{"compound": "adsorption structure of ZrCl4 on bare, non-hydroxylated α-Al2O3(1-102)", "system": "0.82 intact molecules per nm²", "method": "r2SCAN+rVV10", "shortest adsorbate–surface Cl–Al distance [Å]": 2.31, "shortest adsorbate–surface Zr–O distance [Å]": 2.11, "largest adsorption-induced change in Zr-Cl bond length [Å]": 0.253}